Compound & Symmetry & Functional & Average distance from Pb to its 6 nearest neighbors [Å] \\
\hline
Hf2SnPbSi4O16 & Imm2 & PBE & 2.154 \\